First-principles data

Formula, Symmetry, Theory, Result
ScZr4Te8, R-3m, r2SCAN+rVV10, N(EF) with SOC 0.47 per eV per atom
beta-BaCu4S3, -, DFT (r2SCAN), average electron effective mass 0.33 m0